Task: estimate the hybrid DFT (HSE06) result for Ag2SnCl6 in R-3.
Answer: calculated band gap 3.23 eV

Task: estimate the r²SCAN+rVV10 result for K2PtP2 in Cmcm.
Answer: calculated band gap 0.63 eV

Task: estimate the hybrid DFT (HSE06) result for AgAlFr2I6 in #225.
Answer: calculated band gap 0.82 eV

Q: What does hybrid DFT (HSE06) give for Ag2Br8MoTl in #2?
A: The calculated band gap is 1.32 eV.

Task: estimate the hybrid DFT (HSE06) result for OS3Zn4 in #215.
Answer: calculated band gap 2.29 eV

Q: What does hybrid DFT (HSE06) give for AsGa3SeTe2 in #8?
A: The calculated band gap is 1.39 eV.

Task: estimate the r²SCAN+rVV10 result for BiLa3Rb4Se8 in #166.
Answer: calculated band gap 2.70 eV

Task: estimate the hybrid DFT (HSE06) result for Cd2O6SrU in #146.
Answer: calculated band gap 3.83 eV